Within optB88-vdW//rev-vdW-DF2, the reaction 3/2 Zn(C2H5)2(g) + 1/2 [RhCl3]2(g) → Rh(s) + 3/2 ZnCl2(g) + 3/2 C2H4(g) + 3/2 C2H6(g) (remark: this method missed its lab check, putting depositions too far uphill) is found to have an electronic reaction energy of -3.83 eV, a reaction free energy with each gas at 1 bar (200 °C) of -5.32 eV, a reaction free energy with each gas at 1 bar (300 °C) of -5.61 eV and a reaction free energy with each gas at 1 bar (400 °C) of -5.90 eV.

Within scalar-relativistic r²SCAN, an isolated pair of neutral V and Rb atoms (lowest electronic state found, spin-unrestricted) is found to have an expectation value of S² (0.6 Å apart) of 2.02, an expectation value of S² (0.7 Å apart) of 0.00, an expectation value of S² (0.8 Å apart) of 0.00, an expectation value of S² (0.9 Å apart) of 2.01, an expectation value of S² (1 Å apart) of 6.01 and an expectation value of S² (1.1 Å apart) of 6.01.

Within LAK on r²SCAN geometries, an O atom (bonded to 4 In; 2.81 Å from the defect) at an O vacancy holding two H (charge +2; as one H on metal and a hydroxyl; the missing O was bonded to 2 In, 1 Ga and 1 Zn; nearest metals Ga at 1.8 Å, In at 2.2 Å, Zn at 2.5 Å, In at 2.5 Å and In at 3.6 Å) in amorphous multicomponent oxide with In, Ga and Zn cations in a mole ratio of 2:3:1 (remark: such values missed their lab check; a learned potential made the glass) is found to have a quadrupole coupling C_Q of ¹⁷O of 2.91 MHz.

a freestanding (010)-oriented HfO2 thin film 6 cation layers thick, cut from the ferroelectric orthorhombic Pca2_1 phase (polar axis: c, in-plane lattice: relaxed, reference area: as cut, adsorbates: none) was studied in r²SCAN+rVV10 (remark: the same calculation in HSE06 missed its lab check; the k-mesh can miss a band edge), where its ionisation energy (from the bulk band edge, mean of both faces) equals 7.94 eV.

Within PBE0-D3(BJ)//ωB97X-D3(BJ), Cl atom elimination from ZrCl2 upon gas-phase electron capture to leave the ZrCl⁻ anion (remark: not checked against measurements) is found to have a thermochemical threshold energy at 0 K of 4.32 eV.

an isolated pair of neutral Ga and Kr atoms (lowest electronic state found, relative to the separate atoms) was studied in scalar-relativistic LDA (remark: not checked against measurements), where its interaction energy (0.25 Å apart) equals 11272.0 eV, its interaction energy (0.3 Å apart) equals 7309.9 eV, its interaction energy (0.35 Å apart) equals 4864.0 eV, its interaction energy (0.4 Å apart) equals 3396.1 eV, its interaction energy (0.45 Å apart) equals 2429.4 eV and its interaction energy (0.5 Å apart) equals 1769.8 eV.

A Hf atom (in C6H18HfN3; bonded to 3 N, and to O of the surface) of the adsorbed product of the step O-H* + Hf(NMe2)4 → O-Hf(NMe2)3* + HNMe2 on Ge(100)-2×1 surface saturated with H–Ge–Ge–OH dimers, all oriented the same way within a row (coverage 0.78 × 10¹⁴ cm⁻²) was studied in r²SCAN on r²SCAN+rVV10 geometries (remark: the product may have lower forms), where its Bader charge of Hf (ground state) equals 2.37 e, its Bader charge of Hf (with the core hole, counting its charge) equals 2.39 e and its adsorbate's gain of Bader electrons with the core hole (which overstates the charge transfer) equals 0.27.

Within transition-state theory on rev-vdW-DF2//r²SCAN+rVV10, the reaction H* + H* → H2(g) (recombinative desorption) at neighbouring atoms of two dimers in one row (Si-H and Si-H) on otherwise clean Si(001)-2×1, with one Ge atom just under the site (2.36 nm² cell) (remark: r2SCAN+rVV10 missed its lab check on barriers; a bare dimer is flat rather than buckled in some state) is found to have a log10 of the rate constant of crossing the barrier in s⁻¹ (400 °C) of -0.5, a log10 of the rate constant of crossing the barrier in s⁻¹ (600 °C) of 2.9, a log10 of the rate constant of crossing the barrier in s⁻¹ (800 °C) of 5.0 and a log10 of the rate constant of crossing the barrier in s⁻¹ (1000 °C) of 6.5.

Within r²SCAN+rVV10//rev-vdW-DF2, the elementary step SiI2CH2CHCH2* → CH2CHCH2* + SiI2* on CoSi(100) with mixed Co/Si termination (remark: the same calculation in rev-vdW-DF2 missed its lab check; a pose with a barely broken bond is lower; close to its periodic image, so may depend on the cell's size; the slab's lower magnetic state isn't used) is found to have an activation barrier from the adsorbed reactant of 0.75 eV.

Within r²SCAN, an O atom (bonded to 3 In; 2.94 Å from the defect) at interstitial H (charge +1; as a hydroxyl; nearest metals In at 2.6 Å, In at 2.7 Å, Ga at 2.9 Å, In at 3.0 Å and Ga at 3.1 Å) in amorphous multicomponent oxide with In, Ga and Zn cations in a mole ratio of 3:1:2 (remark: not checked against measurements; a learned potential made the glass; without the cell's charged background, about 0.2 eV higher per unit of positive charge; with the core hole its sign may differ) is found to have an initial-state O 1s binding-energy shift (relative to its element's mean in the defect-free film) of -0.04 eV and an initial-state O 1s binding-energy shift (relative to the same atom without the defect) of 0.04 eV.

Within r²SCAN-D4 on a saddle from the learned potential OrbMol-v2, the gas-phase oxidative addition CuCl + CH3OH → CuH(CH3O)Cl (remark: not checked against measurements; DFT didn't confirm this saddle) is found to have a transition-state electronic energy relative to the separated reactants (singlet path) of 39.4 kJ/mol.

Within ωB97M-V//ωB97X-D3(BJ), gaseous Hf(OH)3 (name: trihydroxohafnium) is found to have a change in the cation's energy on relaxing from the neutral's geometry of -0.25 eV and a change in the anion's energy on relaxing from the neutral's geometry of -0.15 eV.

the vapor-phase conversion of NbF5 to Nb(N(CH3)2)F4 by ligand exchange with SiH3N(CH3)2 (byproduct SiH3F) was studied in CCSD(T)//ωB97X-D3(BJ) (remark: not checked against measurements), where its reaction enthalpy at 298 K equals -49.0 kJ/mol.

Within PBEsol + Landauer transport, interstitial C at the asymmetric 53° grain boundary (12 -10 -2 3)/(-4 -6 10 13) in hcp Ru (site ranked 24 of 123 from the most stable by a learned potential, 0.77 solute atoms per nm²) (remark: the same calculation in r2SCAN missed its lab check on pure metals' clean boundaries) is found to have a specific resistance added to the clean boundary's of 0.018 fΩ m², a specific resistance of 0.805 fΩ m², a mean electron reflection probability (incident from the (12 -10 -2 3) grain) of 52.4 %, a mean electron reflection probability (incident from the (-4 -6 10 13) grain) of 59.5 % and a Landauer conductance per area of 0.6951 ×10¹⁵ S/m².

hydrogen interstitial near the heterointerface of an amorphous Al2O3 film on amorphous InGa3Zn2O8 (distance to interface 2 = 0.1 Å, in a-InGa3Zn2O8, CN(O) = 1 at q = +1, CN(Ga) = 1 and CN(In) = 1 at q = -1) was studied in r²SCAN (remark: one site in one model; shallow levels aren't counted; includes a wider rearrangement of the stack), where its stable charge across the gap of amorphous InGa3Zn2O8 equals 1 e.

cleavage of CHCCHCHC* into CCHCHC* and CH* on γ-TiAl(110) terminated by Al was studied in harmonic transition-state theory on rev-vdW-DF2 (remark: this method missed its lab check on barriers), where its log10 of the forward rate constant in s⁻¹ (200 °C) equals 8.9, its log10 of the forward rate constant in s⁻¹ (300 °C) equals 9.7, its log10 of the forward rate constant in s⁻¹ (400 °C) equals 10.3 and its log10 of the backward rate constant in s⁻¹ (300 °C, per site at unit coverages) equals 4.7.

Within ωB97M-V//r²SCAN+rVV10, bis(cyclopentadienyl)dihydridomolybdenum adsorbed on a full inhibitor layer of (dimethylamino)trimethylsilane (bound by SiMe3(NMe2) + H* → SiC3H9* + C2H7N; 2.8 per nm²) on amorphous SiO2 with 4.1 OH/nm² (simulation cell cross-section 1.45 nm²) (remark: not checked against measurements; one patch of a glass that a learned potential made; the slab has a lower form) is found to have a molecular adsorption energy (negative if bound) of -0.72 eV.

An ordered monolayer of the phosphonic acid C18H39O3P (R-PO(OH)2 → RPO3* + H2, R = octadecyl) on clean copper (111) surface (5.21 molecules/nm², 2 per cell) was studied in r²SCAN+rVV10 on rev-vdW-DF2 geometries (remark: this kind of calculation missed its lab check; such changes were mostly too negative; includes a rearrangement of the surface), where its change in work function on coating equals -0.59 eV.

Within PBEsol ΔSCF on r²SCAN+rVV10 geometries, a C atom (bonded to H, 2 C and Pt, and to Zn of the surface) of intact adsorbed Pt(MeCp)Me3 on clean amorphous InGaZnO4 (coverage 0.86 × 10¹⁴ cm⁻²) (remark: not checked against measurements; one small patch, and a learned potential made the glass) is found to have a core-level C 1s binding-energy shift (relative to C bonded to H, 2 C and Pt in gaseous Pt(MeCp)Me3, 1.41, 1.43 and 2.33 Å from its heavy neighbours) of 0.44 eV.

Within ωB97X-D3(BJ), gaseous InBr⁻ (doublet, anion of: indium monobromide) is found to have a zero-point energy of 0.010 eV and a harmonic wavenumber of 168 cm-1.

bulk crystalline palladium acetylacetonate [Pd(acac)2] (molecular crystal, SG P21/c, 2 f.u./primitive cell) was studied in r²SCAN-D4//rev-vdW-DF2 (remark: the same calculation in rev-vdW-DF2 missed its lab check on differences between like compounds), where its static sublimation energy (no vibrations) equals 125.6 kJ/mol, its sublimation enthalpy at 298 K equals 119.5 kJ/mol and its D4 dispersion part of the static sublimation energy equals 69.7 kJ/mol.

(0001) cleavage through a layer of substitutional Si on Co sites in cobalt metal (P63/mmc, #194) (silicon sheet concentration 4.78/nm², equivalent to 1 in every 4 primitive planar cells, neutral supercell, split at an interlayer distance of 1.98 Å) was studied in PBEsol, where its largest atomic magnetic moment (at a rigid opening of 2.2 Å) equals 1.76 μB and its largest atomic magnetic moment (rigidly separated, far apart) equals 1.76 μB.

Within rev-vdW-DF2//r²SCAN+rVV10, H2 adsorption on Si(100)-2×1 with a single Cl on each atom of every dimer (adsorbed without dissociation, 0.85/nm²) (remark: not checked against measurements) is found to have an adsorption energy (negative if bound) of -0.04 eV.

CuBe (Pm-3m) ((001) top surface, current in that plane and perpendicular to [100], single crystal with fully diffuse surfaces) was studied in r²SCAN + a Boltzmann size-effect model (remark: not checked against measurements; its bulk resistivity comes from a calculation that missed its lab check), where its square-wire resistivity at 295 K (5 nm wide) equals 13.0 μΩ cm, its square-wire resistivity at 295 K (10 nm wide) equals 8.66 μΩ cm and its square-wire resistivity at 295 K (20 nm wide) equals 6.34 μΩ cm.

Within B2GP-PLYP-D3(BJ)//ωB97X-D3(BJ), the gas-phase EI fragmentation pathway Bi(NH2)2 + e⁻ → [Bi(NH2)]⁺ + NH2 + 2e⁻ (remark: not checked against measurements) is found to have a thermochemical threshold energy at 0 K of 9.21 eV.

Within HSE06 (partly with r²SCAN force constants) + T-matrix and Boltzmann transport, a substitutional Co impurity at the Al site in zinc-blende aluminum monophosphide (q = -1, S = 3/2, without phonon–carrier scattering, n_def = 1×10²⁰ cm⁻³) (remark: the same calculation in r2SCAN missed its lab check on dopants that give free carriers; the defect's scattering is probably a little low; leaves out scattering by the defect's spin or reorientation) is found to have a mean phonon-defect scattering rate (1 THz) of 0.084 ns⁻¹, a mean phonon-defect scattering rate (1.5 THz) of 0.52 ns⁻¹, a mean phonon-defect scattering rate (2 THz) of 2.3 ns⁻¹, a mean phonon-defect scattering rate (3 THz) of 45 ns⁻¹, a mean phonon-defect scattering rate (4 THz) of 71 ns⁻¹ and a mean phonon-defect scattering rate (6 THz) of 48 ns⁻¹.

Within r²SCAN, an In atom (bonded to 5 O; to 4 O without the defect; 2.91 Å from the defect) at interstitial H (charge +1; as a hydroxyl; nearest metals Zn at 2.6 Å, In at 2.8 Å, Zn at 2.8 Å, In at 2.9 Å and Ga at 3.0 Å) in amorphous multicomponent oxide with In, Ga and Zn cations in a mole ratio of 5:1:3 (remark: such values missed their lab check, which had only other elements; a learned potential made the glass; includes a lasting rearrangement of the glass; the sign means little, as η is near 1) is found to have a quadrupole coupling C_Q of ¹¹⁵In of 173 MHz and a field-gradient asymmetry η of 0.92.

a Si vacancy near the interface of HfO2/SiO2 on Si0.75Ge0.25(001) strained to Si (7.3 Å into the Si0.75Ge0.25 from interface 1, the upper (001) face of Si0.75Ge0.25 against SiO2, at a site bonded to 2 Ge + 2 Si) was studied in TASK (remark: one site in one model; a nearby site is lower; a lower state of another sort isn't counted; not converged with the cell's size; the same calculation in HSE06 missed its lab check), where its effective correlation energy U (charge +1) equals 0.40 eV and its effective correlation energy U (charge 0) equals 0.49 eV.

the gas-phase reaction Ti(NMe2)3(NEt2) → Ti(NHEt)(NMe2)3 + C2H4 was studied in ωB97M(2)//PBE0-D3(BJ) (remark: not checked against measurements), where its activation enthalpy at 298 K (one step) equals 267.6 kJ/mol.

Within PBE0-D3(BJ)//ωB97X-D3(BJ), the removal of SH from gaseous Si(SH)4 to leave Si(SH)3 (remark: not checked against measurements) is found to have a bond dissociation energy at 0 K of 3.60 eV.

the reaction Ir(EtCp)(cod)* → Ir(cyclo[CCH2CH2CHCHCH2CH2CH])(EtCp)* + H* on Ir(111) precovered with 0.6 (EtCp) per nm² (1.61 nm² cell, cod: 1,5-cyclooctadiene) was studied in rev-vdW-DF2 (remark: this method missed its lab check on clean surfaces' barriers; it binds differently on the clean surface), where its energy of the transition state less that on the clean surface, both relative to the gas equals 0.13 eV.

Within ωB97M-V//ωB97X-D3(BJ), the gas-phase dissociation GaMe2(SiH3)⁻ → GaMe2⁻ + SiH3 (remark: not checked against measurements) is found to have a dissociation energy at 0 K of 2.33 eV.